Calculated properties

We ran HISS on a neutral O-site vacancy (VO) (next to 1 Fe) in yttrium iron oxide (YFe2O4) (C2/m) (28-atom host supercell) (remark: doubtful: a label or description may not fit the structure that was computed) and found that its theoretical largest energy gap near the Fermi level is 1.164 eV, its theoretical E_LUMO − E_HOMO is 0.787 eV, its total spin moment per cell is 0.000 Bohr magnetons and its maximum local spin moment is 4.063 Bohr magnetons.
When Al-site Sn (SnAl) (6-fold site) in a sheet of aluminum sulfide (Al2S3) (1 out of 8) is calculated with EV93 (remark: doubtful), the work function Φ is 4.51 eV.
When a (010)-oriented surface of vanadium silicide (V5Si) (Cmmm) (thickness t = 12.2 Å) is calculated with HSE12s, the theoretical band-gap energy is 0.00 eV.
We ran WC on a (001)-oriented surface of PdNi intermetallic (C2/m) (thickness t = 17.3 Å) (remark: doubtful: it includes the strain energy of another functional's geometry) and found that its surface energy per unit area is 2.18 J/m^2.
When a (101) thin film of platinum telluride (PtTe) (thickness ≈ 14 Å, S substituted for the outermost Te) is calculated with DFT-HSE06, the theoretical direct band gap is 1.267 eV.
We ran AM05 on Mn4Cr3Ru intermetallic (Pmmm) (remark: doubtful) and found that its density of electronic states g(E) within roughly 0.4 eV on either side of the Fermi level is 1.358 states/eV per atom, its near-E_F spin polarization is 9.91 % and its maximum local spin moment is 2.032 Bohr magnetons.
We ran mTASK on a neutral Zn-site vacancy (VZn) in Ag5ZnIn intermetallic (P4/mmm) (28-atom host supercell) and found that its density of electronic states g(E) within roughly 0.4 eV on either side of the Fermi level is 0.291 states/eV per atom.
When a (100)-oriented surface of cobalt palladium silicide (CoPdSi) (P4/nmm) (thickness t = 3.5 Å) is calculated with DFT-HSE06, the net magnetization is 0.60 Bohr magnetons per atom.
When a neutral Pt-site vacancy (VPt) (next to 4 Ni and 8 Pt) in Pt4NiAu intermetallic (P4/mmm) (24-atom supercell, elemental reference states) is calculated with DFT-PBEsol, the energy of formation is 1.44 eV.
When zirconium titanium vanadium nitride (Zr2TiVN4) (R3m) is calculated with DFT-r2SCAN, the theoretical band-gap energy is 0.00 eV.
When titanium tin selenide (TiSnSe4) (P-1) is calculated with r²SCAN+D3(BJ) (remark: doubtful: the cell's symmetry or starting geometry may have kept it from a lower structure), the density of electronic states g(E) within roughly 0.4 eV on either side of the Fermi level is 0.285 states/eV per atom.
We ran MACE-MPA-0 (machine-learned potential) on a neutral Ti antisite on the Au site (TiAu) (next to 2 Au, 2 Ti and 8 Zn) in TiAu2Zn2 intermetallic (Cmcm) (30-atom supercell, elemental reference states) (remark: doubtful: it relaxed to a cell whose proportions differ from the given one's by over 8%) and found that its energy of formation is 0.49 eV.
When a neutral interstitial H atom (H_{i}) in Cd3Zn3S2Se4 (Pm) (24-atom supercell, elemental reference states) is calculated with DFT-HSE06 (remark: doubtful: it includes the strain energy of another functional's geometry), the energy of formation is 2.60 eV.
When the (100) surface of Ca2RhF8 (C2/m) (9.0 Å film) is calculated with DFT-HSE06, the CBM depth below vacuum is 5.00 eV.
When a (001)-oriented surface of copper zirconium sulfide (Cu2ZrS3) (C2/m) (thickness t = 6.4 Å) is calculated with DFT-HSE06, the ionization potential is 5.14 eV.
When a neutral As antisite on the Sc site (AsSc) (next to 3 As and 3 Te) in Sc8SiAs3Te4 (R-3m) (32-atom supercell, elemental reference states) is calculated with DFT-PBEsol, the energy of formation is 3.45 eV.
We ran DFT-r2SCAN on a neutral C vacancy (next to 6 Ti) in TiNbAlC (P-3m1) (32-atom cell, from the pure elements) and found that its energy of formation is 3.32 eV.
When Mn-site Fe (Fe_{Mn}) in manganese vanadium oxide (Mn2V3O8) (C2/m) (1 out of 4) is calculated with DFT-PBEsol (remark: doubtful), the substitution energy E_sub is 0.89 eV.
We ran DFT-r2SCAN on palladium germanide (Pd3Ge) (Pnma) and found that its lattice parameter a is 5.786 Å, its lattice parameter b is 7.744 Å, its lattice parameter c is 5.412 Å, its crystallographic density D_x is 10.73 g/cc, its average nearest-neighbor distance is 2.438 Å and its min. internuclear distance is 2.438 Å.
We ran vdW-DF-cx on InPd4Bi2Sb (Imm2) (remark: doubtful: it includes the strain energy of another functional's geometry) and found that its ΔE_mix vs. Imm2 InPd4Sb3 and Imm2 InPd4Bi3 is 2.654 meV atom⁻¹.
When the (010) surface of GeSi5 (P21/m) (7.7 Å film, hydrogen-capped) is calculated with DFT-PBEsol, the ionization potential is 4.66 eV.
We ran r²SCAN+rVV10 on the (11-20) surface of RbNbCl6 (R-3m) (19.2 Å film) and found that its theoretical direct band gap is 2.209 eV.
When an ultrathin sheet of Pb2GeBr6 (P-31m) (4-layer) is calculated with DFT-HSE06, the theoretical direct band gap is 3.032 eV and the harmonic average of the effective mass of holes over crystal directions is 1.653 m_0.
We ran DFT (LDA) on a (11-20) film of Co2NiSi3 (about 8 Å thick ({110} on the underlying cubic axes)) and found that its work function Φ is 5.07 eV.
We ran DFT-PBEsol on a (001)-oriented surface of Ti3MoIr intermetallic (Cmcm) (thickness t = 4.4 Å) and found that its density of electronic states g(E) within roughly 0.2 eV on either side of the Fermi level is 0.916 states/eV per atom.
We ran DFT (LDA) on Cd substituting for Si in Zr2Si (I4/mcm) (25% Cd) and found that its density of electronic states g(E) within roughly 0.4 eV on either side of the Fermi level is 0.760 states/eV per atom.
When Pb2STe (R3m) is calculated with DFT-r2SCAN, the lattice parameter a is 4.312 Å and the lattice parameter c is 23.93 Å.
We ran DFT-r2SCAN on the (101) surface of Pt5PdZn4 (P4/mmm) (11.1 Å film) and found that its surface energy per unit area is 1.85 J/m^2.
We ran DFT-HSE06 on the (10-10) surface of Sc4PdNi2Zn (R-3m) (3.9 Å film) (remark: doubtful: it includes the strain energy of another functional's geometry) and found that its surface energy per unit area is 1.40 J/m^2.
We ran DFT-HSE06 on Ir-site Co (CoIr) (4-fold site) in magnesium iridium gallium boride (Mg2Ir5GaB2) (P4/mbm) (1 out of 20) (remark: doubtful: it includes the strain energy of another functional's geometry) and found that its substitution energy E_sub is 1.02 eV.
We ran r²SCAN+rVV10 on Nb3MoCoNiCu2 (Pmm2) and found that its net magnetization is 0.08 Bohr magnetons per atom.
We ran SevenNet-l3i5+D3(BJ) (machine-learned potential) on Ga-site Sn (SnGa) in AgGaP2Se6 (P-31c) (1 out of 4) and found that its substitution energy E_sub is 0.31 eV.